A vacancy on the magnesium sublattice in ordered Mg0.5Zn0.5O in P3m1 was studied in r2SCAN with HSE06 band edges, where its (1-/2-) double acceptor level above the valence band equals 2.20 eV and its (1-/2-) double acceptor level below the conduction band equals 1.33 eV.

ZrSe3 in Cmcm was studied in r2SCAN+rVV10, where its electron affinity (EA) of a single layer equals 4.79 eV, its monolayer thickness excluding van der Waals radii equals 6.21 Å, its center-to-center distance between adjacent layers in the bulk equals 9.57 Å and its closest interlayer contact distance equals 3.85 Å.